Calculated properties

- Si3CGe2 (P3m1), 4 GPa: DFT (PBE) N(E) within ~0.2 eV of EF 0.154 states/eV per atom
- LiVC2O6 (R32): SCAN N(E) within ~0.2 eV of EF 0.337 states/eV per atom, spin polarization near EF 100 %, maximum local spin moment 1.863 μ_B
- TaW (Cmmm), ε_[010] = +3%, uniaxial: PW91 N(E) within ~0.2 eV of EF 0.724 states/eV per atom, mean Fermi velocity ⟨vF⟩ 6.626 10⁵ m/s
- Ga3AlNAs3 (Pm): DFT (PBEsol) N(E) within ~0.2 eV of EF 0.038 states/eV per atom
- rammelsbergite (NiAs2) (Pnnm), +2.4% biaxial strain in the (001) plane, other dimensions held: SCAN N(E) within ~0.2 eV of EF 0.396 states/eV per atom
- rock-salt SiC (Fm-3m): r2SCAN meta-GGA N(E) within ~0.2 eV of EF 0.119 states/eV per atom
- Sr2NbSnO6 (P4/mmm), 4 GPa: rev-vdW-DF2 N(E) within ~0.2 eV of EF 0.372 states/eV per atom
- Mo2CoS4 (C2/m): r2SCAN meta-GGA N(E) within ~0.2 eV of EF 0.418 states/eV per atom
- YScV2O6 (P-3m1), spins ferromagnetic: DFT (PBE) N(E) within ~0.2 eV of EF 0.319 states/eV per atom, spin polarization near EF 50.48 %, maximum local spin moment 1.484 μ_B
- Fe2Co4PbSi (R-3m), +0.5% (0001) biaxial strain: RPBE N(E) within ~0.2 eV of EF 0.656 states/eV per atom, spin polarization near EF -32.71 %, maximum local spin moment 2.776 μ_B
- YHg (Pm-3m), +2% biaxial strain in the (001) plane, other dimensions held: vdW-DF-cx N(E) within ~0.2 eV of EF 1.145 states/eV per atom, mean Fermi velocity ⟨vF⟩ 3.151 10⁵ m/s, elastic strain energy 10.11 meV per atom, average in-plane normal stress (+ tensile, − compressive) 3.188 GPa
- Ir3PdFe3 (R3): DFT (PBE) N(E) within ~0.2 eV of EF 1.223 states/eV per atom, spin polarization near EF -2.42 %, maximum local spin moment 2.533 μ_B
- ordered Zr0.5Ti0.5Se2 (P2/m), -1% (100) biaxial strain: r2SCAN meta-GGA N(E) within ~0.2 eV of EF 0.152 states/eV per atom
- orthorhombic nickel monogermanide, ε_[100] = -1.6%, uniaxial: r2SCAN meta-GGA N(E) within ~0.2 eV of EF 0.305 states/eV per atom, elastic strain energy 1.931 meV per atom, σ_uniaxial (tensile > 0) -2.619 GPa
- CrV3O6 (R3m): DFT (PBE) N(E) within ~0.2 eV of EF 0.454 states/eV per atom
- CoNiSi2 (Pmm2): AM05 N(E) within ~0.2 eV of EF 0.424 states/eV per atom, mean Fermi velocity ⟨vF⟩ 3.552 10⁵ m/s, spin polarization near EF -23.28 %, maximum local spin moment 0.302 μ_B